Simulation summary

transition-state theory on optB88-vdW//r2SCAN+rVV10 run on bare W(110) surface, reaction [C7H5O2]* + Hf(NMe2)4 → NMe2* + [C7H5O2]Hf(NMe2)3* (Hf(NMe2)4 = tetrakis(dimethylamido)hafnium) at a full inhibitor layer of benzoic acid (bound by PhCOOH → C7H5O2* + ½ H2; 2.0 per nm²), 1.48 nm² periodic slab, gas held at 10 Pa (remark: not checked against measurements; with estimated vibrations) finished: log10 k_fwd (k_fwd in s⁻¹, adsorbed reactant) at 250 °C = -14.9